Computed values

According to r²SCAN, V₇W [R3̄m] has a calculated energy gap including spin-orbit interaction of 0.00 eV. According to r²SCAN+U, BaSrNiO₄ [I4mm] has an E_f of -2.12 eV/atom. According to r²SCAN+U, K2SrV3F12 [C2/m] has a hole effective mass at 11 degrees from the direction perpendicular to the ab plane of 1.6 m₀ and a hole mass along the b-axis of 4.7 m₀. At the r²SCAN+U level, Mg₁₄ZnVO₁₆ [Pmmm] shows an electron DOS effective mass of 0.38 m₀, an effective density of states in the conduction band at room temperature of 5.9e+18 per cm³, a splitting between the lowest CB and the next like-spin CB of 1.49 eV, a density of states effective mass of holes of 28 m₀, a valence-band effective DOS at room temperature of 3.8e+21 per cm³ and an energy separation to the next valence band of the same spin of 0.00 eV. At the r²SCAN shifted to the HSE06 gap level, Ba₄TiIr₂O₁₀ [Cmc2₁] shows an index of refraction for a-polarized light (589 nm) of 2.02, a refractive index nb at 589 nm of 2.33 and a refractive index n in the crystallographic c direction at λ = 589 nm of 2.31. At the r²SCAN+U+rVV10 level, Ag₂Cu(SeO₃)₂ [C2/m] shows an energy above the convex hull of 63 meV/atom and a density of 5.48 g/cm^3. According to r²SCAN, Nb₂IrPd [P4/mmm] has a free-carrier plasma energy without interband screening of 6.88 eV, a lowest principal unscreened plasma frequency of 6.82 eV, a position of the lowest plasmon resonance of 12.25 eV, a localized surface plasmon resonance quality factor −ε1/ε2 at 633 nm of 0.10, a solar absorptance of an opaque sample of 34 % and a fraction of daylight transmitted by a 10-nm-thick film of 13 %. According to r²SCAN, Ti₂V [Cmmm] has a volume dependence of the magnetic moment, ∂ln m/∂ln V of 1.54 and a K of 107 GPa. According to r²SCAN, Ca₂UPuN₄ [P2/m] has a uranium 6d occupation number per atom of 1.9, an occupied U 6d band center relative to the Fermi level of -3.87 eV, a uranium 5f occupation number per atom of 2.6, an occupied U 5f band center relative to the Fermi level of -1.92 eV, a plutonium 6d occupation number per atom of 1.6 and an occupied Pu 6d band center relative to the Fermi level of -3.55 eV. At the r²SCAN+rVV10 level, KAg2RuBr8 [P-1] shows a Vzz(Ru) of 16.0 ×10²¹ V/m², an EFG asymmetry parameter η at the Ru site of 0.48, a Ru quadrupolar coupling constant CQ (absolute value) of 178 MHz and a Ru NQR frequency ν_NQR (highest line) of 51.4 MHz. At the r²SCAN level, LaAu₂Al₃ [C2/m] shows a N(EF) of 0.32 per eV per atom. According to r²SCAN, Ca₂LaCu₆ [P6/mmm] has an imaginary part of the dielectric constant due to interband transitions at 0.5 eV of 86, an imaginary part of the dielectric constant due to interband transitions at 0.75 eV of 35, an imaginary part of the dielectric constant due to interband transitions at 1 eV of 23, an imaginary part of the dielectric constant due to interband transitions at 1.25 eV of 21, an imaginary part of the dielectric constant due to interband transitions at 1.5 eV of 19 and an imaginary part of the dielectric constant due to interband transitions at 2 eV of 9.3. In experiments on In3Sn (I4/mmm), the band gap is 0 eV (a metal, no gap). At the r²SCAN level, In3Sn [P4/mmm] shows a calculated bandgap of 0.00 eV. At the HSE level, C₁₁H₁₂FIN₄O₃ [P1] shows a calculated direct gap Eg^dir of 4.02 eV, a calculated energy gap including spin-orbit interaction of 3.84 eV and a calculated smallest same-k valence-to-conduction gap with SOC of 4.01 eV. According to r²SCAN, La₂Rh₄CuSn₃ [P4̄m2] has a DOS at the Fermi level (SOC included) of 0.52 per eV per atom. According to r²SCAN, Y₂Pd₃ [Immm] has a volume per atom of 20.6 Å³/atom.